Computed values

W in place of one Si atom 0.6 Å below the Si-terminated hexagonal MoSi2(10-11) surface
functional: BEEF-vdW on rescaled rev-vdW-DF2 geometries
remark: the same calculation in rev-vdW-DF2 missed its lab check on pure metals
formation energy of substitutional W on the Si site (referenced to the elemental solids): 2.10 eV
ΔE_seg (this site minus the equivalent site at 4.5 Å depth): -0.41 eV

As in place of one Si atom 0.3 Å below the Si-terminated C49-TiSi2(021) surface, axes a < c < b
functional: BEEF-vdW on rescaled rev-vdW-DF2 geometries
remark: the same calculation in rev-vdW-DF2 missed its lab check on pure metals; the real surface would probably be partly covered by its own adatoms
reaction energy of As-for-Si substitution by AsH3 gas, with 3/2 H2(g) and solid Si as by-products: -1.67 eV
ΔE_seg (this site minus the equivalent site at 5.1 Å depth): -1.36 eV

N_Rh in Rh(111) (site depth 4.3 Å), relaxed N position: off-site
functional: r2SCAN+rVV10 on rescaled rev-vdW-DF2 geometries
remark: the same calculation in rev-vdW-DF2 missed its lab check on pure metals; the slab may have a lower magnetic state
reaction energy of N-for-Rh substitution by NH3 gas, with 3/2 H2(g) and solid Rh as by-products: 3.90 eV